Simulation summary

Calculations on a complex of an O interstitial defect and an Al vacancy defect in Al6Re in Cmcm (V_Al on the 8e site) with r²SCAN (remark: not checked against measurements; probably only metastable against splitting into two defects) yield a ΔE_f relative to the most stable O site (Al-rich limit set by E_f = 0 for a native defect) of 2.52 eV, a ΔE_f relative to the most stable O site (Re-rich limit set by E_f = 0 for a native defect) of 2.07 eV and an E_f − E_f,min for O sites at mid-range chemical potentials of 2.29 eV. Calculations on interstitial O next to a vacancy of Al in Al2Sc in Fd-3m with RPBE (remark: not checked against measurements) yield a ΔE_f relative to the most stable O site (Al-rich limit set by E_f = 0 for a native defect) of 1.39 eV, a ΔE_f relative to the most stable O site (Sc-rich limit set by E_f = 0 for a native defect) of 0.47 eV and an E_f − E_f,min for O sites at mid-range chemical potentials of 0.93 eV.